Simulation summary

Q: What does r2SCAN give for an O vacancy in the interfacial region between Al₂O₃ and the Ga-terminated GaAs(001) substrate (0.1 Å into the amorphous Al2O3 from interface 1, the upper cation-terminated (001) face of GaAs against Al2O3) (remark: one site in one model; one charge is only metastable; the glass itself may hold the carrier; the same calculation in HSE06 missed its lab check)?
A: The (-1/-2) charge transition level above the VBM of GaAs is 1.20 eV.